Calculated properties

formula & space group & case & method & remark & result \\
\hline
HfZr3STe7 & P3m1 & at 4.5 GPa & LDA & - & density of electronic states g(E) within roughly 0.4 eV on either side of the Fermi level 0.340 states/eV per atom \\
monoclinic Cu2 Hf1 S1 Se2 & C2/m & +2.4% [010] uniaxial strain, lateral dimensions fixed & BEEF-vdW & - & theoretical direct gap E$_{g}$,dir 0.864 eV \\
tetragonal ScPtPd$_{2}$ intermetallic & P4/mmm & - & MN12-SX & - & theoretical VBM–CBM gap 0.0 eV \\
orthorhombic iridium chromium bismuth oxide (IrCr$_{2}$BiO$_{8}$) & Cmmm & - & r²SCAN & doubtful & unit-cell edge length a 6.466 angstrom; b-axis length 6.501 angstrom; c 6.297 angstrom; mass per unit volume 7.944 g/cm3; mean nearest-neighbor separation 1.968 angstrom \\
rhombohedral ordered PbS$_{0.25}$Se$_{0.5}$Te$_{0.25}$ & R3m & - & LDA & - & theoretical VBM–CBM gap 0.2 eV \\
tetragonal zirconium iridium silicide (ZrIr$_{2}$Si$_{2}$) & I4/mmm & - & SevenNet-l3i5 (machine-learned potential) & without LO-TO splitting & highest-frequency Γ mode without LO–TO splitting 524 cm^-1 \\
monoclinic thallium cadmium telluride (Tl$_{2}$CdTe$_{2}$) & P2$_{1}$/m & - & LDA & doubtful: it includes the strain energy of another functional's geometry & E$_{f}$ -0.1 eV atom⁻¹ \\
HAlTeO5 & C2/c & - & mBJ & doubtful & hole effective mass (harmonic mean over directions) 4.891 m_e \\
trigonal Al2 Ge1 Mg1 O6 & P-3m1 & - & HSE06+D3(BJ) & - & theoretical direct gap E$_{g}$,dir 1.575 eV; median energy of optical transitions 12.76 eV \\
tetragonal C1 Se2 & P4$_{2}$/mnm & P = 3 GPa, starting from P41212 & DD-RSH-CAM & - & theoretical VBM–CBM gap 2.5 eV \\
tetragonal Al2 As1 Ga1 P2 & I4mm & (110) plane strained biaxially by +1.5%, remaining dimensions unchanged & PET-OMAD-S (machine-learned potential) & - & E(ε) − E(0) 5.228 meV atom⁻¹; mean in-plane stress (negative in compression) 3.234 GPa \\
cubic sodium cadmium fluoride (NaCdF$_{3}$) & Pm-3m & - & GW (G₀W₀@r2SCAN) & - & theoretical VBM–CBM gap 6.0 eV \\
rhombohedral Zr$_{2}$Al$_{3}$Ni intermetallic & R-3m & - & r²SCAN & - & average volume per atom 17 A^3/atom \\
NbAg4 & I4/m & - & HSE06 & - & theoretical VBM–CBM gap 0.0 eV \\
Ca2RuRhO6 & C2/m & - & r²SCAN & - & mass per unit volume 5.675 g/cm3; mean nearest-neighbor separation 2.056 angstrom; unit-cell edge length a 9.781 angstrom; b-axis length 3.131 angstrom; c 7.265 angstrom; conventional unit cell angle β 90.33 degrees \\
triclinic C$_{5}$H$_{7}$N$_{11}$O$_{6}$ & P-1 & - & HSE06+D3(BJ) & doubtful: the cell isn't fully relaxed & theoretical direct gap E$_{g}$,dir 3.171 eV; hole effective mass (harmonic mean over directions) 5.210 m_e \\